Simulation summary

Task: estimate the binary-encounter-Bethe (BEB) theory on G0W0 levels//ωB97X-D3(BJ) result for gaseous Zr(OiPr)4 (name: tetraisopropoxozirconium) (remark: not checked against measurements).
Answer: total ionisation cross section σ_ion for 10 eV electrons 0.116 Å², total ionisation cross section σ_ion for 12 eV electrons 1.46 Å², total ionisation cross section σ_ion for 15 eV electrons 5.81 Å², total ionisation cross section σ_ion for 20 eV electrons 16.3 Å², total ionisation cross section σ_ion for 30 eV electrons 31.5 Å² and total ionisation cross section σ_ion for 50 eV electrons 44.4 Å²